First-principles data

Crystal; Space group; Case; Functional; Density of states within about 0.2 eV of the Fermi level [states/eV per atom]
IrNiGe2; P21/m; -; LDA; 0.282
MnP-type NiSi; Pnma; (001) plane strained biaxially by +2.4%, remaining dimensions unchanged; PBE; 0.258